an extra Al atom in amorphous SiO2 of low density, charge 0, mean over cells' lowest sites by r2SCAN (remark: not checked against measurements; the glass is a bond-switching model) => insertion energy relative to bulk Al 1.86 eV, solution energy with a gas-phase Al atom as reference -1.73 eV
Al3Sc (Pm-3m), Ir on Sc's site, rich limits set by the pure elements or spontaneous vacancies, ignoring other compounds by r2SCAN (remark: not checked against measurements) => solution energy of Ir under Al-rich conditions, relative to bulk Ir -0.58 eV, solution energy of Ir under Sc-rich conditions, relative to bulk Ir 1.38 eV